Within r2SCAN+rVV10//rev-vdW-DF2, H abstraction from adsorbed Ru(chd)(CO)3, giving Ru(cyclo[CH2CHCHCHCHCH])(CO)3* and H*, on ruthenium(10-15) bearing a CO precoverage of 5.9 nm⁻² (1.69 nm² cell, chd: 1,3-cyclohexadiene) (remark: the same calculation in rev-vdW-DF2 missed its lab check on clean surfaces' barriers; the barrier may be far too high, as the path may not begin at the reactant's lowest pose; the clean surface was searched harder than the layer; it binds differently on the clean surface; the clean surface's cell may differ in width) is found to have a transition-state energy relative to that on the clean surface, both referenced to the gas phase of 1.11 eV. the reaction Rh(CH2CHCHCH2)(Cp)* + O* → Rh(Cp)* + CH2CHCHCH2O* on Rh(211) precovered with 7.9 O per nm² (1.78 nm² cell) was studied in RPBE//rev-vdW-DF2 (remark: the layer rearranges into a higher form than its reference, and a lower one may exist; the clean surface's value is doubtful; the clean surface's cell may differ in width), where its transition-state energy relative to that on the clean surface, both referenced to the gas phase equals 3.38 eV. Ni(CH2CHCH2)2* → Ni(CH2CHCH2)(CH2CCH2)* + H* on the Si-terminated NiSi2(111) surface with 5.2 CH3/nm² preadsorbed (1.15 nm² cell) was studied in r2SCAN+rVV10//rev-vdW-DF2 (remark: the same calculation in rev-vdW-DF2 missed its lab check on clean surfaces' barriers; the surface itself rearranges; it binds differently on the clean surface), where its transition-state energy relative to that on the clean surface, both referenced to the gas phase equals 1.49 eV. the splitting of surface-bound SiH2I2 into surface-bound SiHI2 and H on the Co/Si-terminated (100) face of CoSi already carrying 13.7 adsorbed silicon atoms per square nanometer (1.17 nm² cell) was studied in r2SCAN+rVV10//rev-vdW-DF2 (remark: the same calculation in rev-vdW-DF2 missed its lab check on clean surfaces' barriers; the slab's lower magnetic state isn't used; it binds differently on the clean surface; the clean surface's value is doubtful), where its transition-state energy relative to that on the clean surface, both referenced to the gas phase equals 1.77 eV. the reaction CH3OH* → CH2OH* + H* on Ir(111) precovered with 1.9 acac per nm² (1.61 nm² cell, acac: acetylacetonate) was studied in RPBE//rev-vdW-DF2 (remark: the clean surface's cell may differ in width), where its transition-state energy relative to that on the clean surface, both referenced to the gas phase equals -0.02 eV. the reaction Cu(P(CH3)3)(Cp)* → Cu(cyclo[CCHCHCHCH])(P(CH3)3)* + H* on Al-terminated θ-CuAl2(001) precovered with 3.3 (Cp) per nm² (1.83 nm² cell) was studied in optB88-vdW//rev-vdW-DF2 (remark: the same calculation in rev-vdW-DF2 missed its lab check on clean surfaces' barriers; the surface itself rearranges; the layer rearranges into a higher form than its reference, and a lower one may exist; the search may have missed a lower arrangement of the layer; it binds differently on the clean surface), where its transition-state energy relative to that on the clean surface, both referenced to the gas phase equals 0.80 eV. I transfer to the surface (SiI3OCH3* → SiI2OCH3* + I*) on the Si-terminated NbSi2(10-12) slab with a preadsorbed O layer of 11.7 atoms nm⁻² (1.53 nm² cell) was studied in rev-vdW-DF2 (remark: this method missed its lab check on clean surfaces' barriers; the layer has a lower arrangement that the search missed; the surface itself rearranges; the layer rearranges into a higher form than its reference, and a lower one may exist; may include a further rebuilding of the surface; it binds differently on the clean surface), where its transition-state energy relative to that on the clean surface, both referenced to the gas phase equals 0.62 eV. Within optB88-vdW//rev-vdW-DF2, the reaction Mo(CH2CHCH2)Cp(CO)2* + O* → MoCp(CO)2* + CH2CH(CH2)O* on Mo(321) precovered with 10.8 O per nm² (1.67 nm² cell) (remark: the same calculation in rev-vdW-DF2 missed its lab check on clean surfaces' barriers; the barrier may be far too high, as the path may not begin at the reactant's lowest pose; the surface itself rearranges; the program warned about an electronic state; the layer rearranges into a higher form than its reference, and a lower one may exist; the path's real top is probably higher; the clean surface's value is doubtful; the clean surface was searched harder than the layer; only an estimate, as no saddle converged; it binds differently on the clean surface; the clean surface's cell may differ in width; further bonds break past the saddle) is found to have a transition-state energy relative to that on the clean surface, both referenced to the gas phase of 7.70 eV. W(CH3)6* dissociation to W(CH2)(CH3)5* + H* over Si-precovered, Si-terminated tetragonal WSi2(112) (14.5 adatoms/nm²) (1.24 nm² cell) was studied in optB88-vdW//rev-vdW-DF2 (remark: the same calculation in rev-vdW-DF2 missed its lab check on clean surfaces' barriers; the search may have missed a lower arrangement of the layer; a lower path, on which other bonds change too, may exist; the barrier may be too low, as DFT didn't follow the whole path; it binds differently on the clean surface; the clean surface's value is doubtful), where its transition-state energy relative to that on the clean surface, both referenced to the gas phase equals 1.18 eV. the reaction SiHCl3* → SiCl3* + H* on Si-terminated tetragonal MoSi2(112) precovered with 8.1 Cl per nm² (1.24 nm² cell) was studied in RPBE//rev-vdW-DF2 (remark: the layer has a lower arrangement that the search missed; the surface itself rearranges; the layer rearranges into a higher form than its reference, and a lower one may exist; may include a further rebuilding of the surface; it binds differently on the clean surface), where its transition-state energy relative to that on the clean surface, both referenced to the gas phase equals 2.73 eV. Within optB88-vdW//rev-vdW-DF2, the reaction Ti(N(CH3)2)4* → Ti(CH3NCH2)(N(CH3)2)3* + H* on Si-terminated C54-TiSi2(111) precovered with 8.8 Cl per nm² (1.82 nm² cell) (remark: the same calculation in rev-vdW-DF2 missed its lab check on clean surfaces' barriers; the layer has a lower arrangement that the search missed; the surface itself rearranges; the layer rearranges into a higher form than its reference, and a lower one may exist; may include a further rebuilding of the surface; the clean surface was searched harder than the layer; it binds differently on the clean surface) is found to have a transition-state energy relative to that on the clean surface, both referenced to the gas phase of 1.19 eV. the reaction Al(CH3)2Cl* → Al(CH3)Cl* + CH3* on Al/Ni-terminated NiAl(110) precovered with 2.4 acac per nm² (1.64 nm² cell, acac: acetylacetonate) was studied in rev-vdW-DF2 (remark: this method missed its lab check on clean surfaces' barriers; the saddle has no imaginary mode on a rigid slab; the clean surface's cell may differ in width), where its transition-state energy relative to that on the clean surface, both referenced to the gas phase equals 0.32 eV. Within optB88-vdW//rev-vdW-DF2, the surface reaction SiHCl3* → SiCl3* + H* on silicon-terminated CoSi2(111) precovered with 1.3 iPr-amd/nm² (1.49 nm² cell, iPr-amd: N,N'-diisopropylacetamidinate) (remark: the same calculation in rev-vdW-DF2 missed its lab check on clean surfaces' barriers; the clean surface's cell may differ in width) is found to have a transition-state energy relative to that on the clean surface, both referenced to the gas phase of 0.13 eV. Within optB88-vdW//rev-vdW-DF2, the reaction Si2H6* + F* → SiH3SiH2* + HF* on Si-terminated PtSi(011) (axes b < a < c) precovered with 5.1 F per nm² (1.58 nm² cell) (remark: the same calculation in rev-vdW-DF2 missed its lab check on clean surfaces' barriers; the surface itself rearranges; only an estimate, as no saddle converged; the clean surface's value is doubtful) is found to have a transition-state energy relative to that on the clean surface, both referenced to the gas phase of 1.44 eV. the dissociation of SiCl4* into SiCl3* and Cl* on the Si-terminated Mo3Si(110) surface precovered with 8.9 Si atoms/nm² (1.35 nm² cell) was studied in r2SCAN+rVV10//rev-vdW-DF2 (remark: the same calculation in rev-vdW-DF2 missed its lab check on clean surfaces' barriers; the clean surface's value is doubtful; it binds differently on the clean surface), where its transition-state energy relative to that on the clean surface, both referenced to the gas phase equals 0.85 eV. the reaction Ni(dmap)* → Ni* + dmap* on Ni/Si-terminated NiSi(111) precovered with 10.4 O per nm² (1.16 nm² cell, dmap: 1-dimethylamino-2-propoxide) was studied in r2SCAN+rVV10//rev-vdW-DF2 (remark: the same calculation in rev-vdW-DF2 missed its lab check on clean surfaces' barriers; the layer has a lower arrangement that the search missed; the surface itself rearranges; the layer rearranges into a lower form than its reference; the search may have missed a lower arrangement of the layer; may include a further rebuilding of the surface; the clean surface was searched harder than the layer; only an estimate, as no saddle converged), where its transition-state energy relative to that on the clean surface, both referenced to the gas phase equals -0.29 eV. the reaction Sc(Me-amd)3* → Sc(CH3NC(CH3)NCH2)(Me-amd)2* + H* on Al/Sc-terminated Al3Sc(111) precovered with 6.9 H per nm² (2.03 nm² cell, Me-amd: N,N'-dimethylacetamidinate) was studied in optB88-vdW//rev-vdW-DF2 (remark: the same calculation in rev-vdW-DF2 missed its lab check on clean surfaces' barriers; the layer rearranges into a higher form than its reference, and a lower one may exist; the search may have missed a lower arrangement of the layer; it binds differently on the clean surface), where its transition-state energy relative to that on the clean surface, both referenced to the gas phase equals 0.80 eV. H transfer to the surface (SiH2Cl2* → SiHCl2* + H*) on the Si-terminated TaSi2(10-12) slab with a preadsorbed Ta layer of 17.7 atoms nm⁻² (1.53 nm² cell) was studied in r2SCAN+rVV10//rev-vdW-DF2 (remark: the same calculation in rev-vdW-DF2 missed its lab check on clean surfaces' barriers; the layer has a lower arrangement that the search missed; the barrier may be far too high, as the path may not begin at the reactant's lowest pose; the saddle is mainly another motion than the bond's breaking; the clean surface's value is doubtful; further bonds break past the saddle; it binds differently on the clean surface), where its transition-state energy relative to that on the clean surface, both referenced to the gas phase equals -0.27 eV. Within optB88-vdW//rev-vdW-DF2, the reaction AlH(CH3)2* → Al(CH3)2* + H* on Al-terminated RuAl(100) precovered with 1.9 chd per nm² (1.61 nm² cell, chd: 1,3-cyclohexadiene) (remark: the same calculation in rev-vdW-DF2 missed its lab check on clean surfaces' barriers; the program warned about an electronic state; the clean surface's cell may differ in width) is found to have a transition-state energy relative to that on the clean surface, both referenced to the gas phase of -0.13 eV.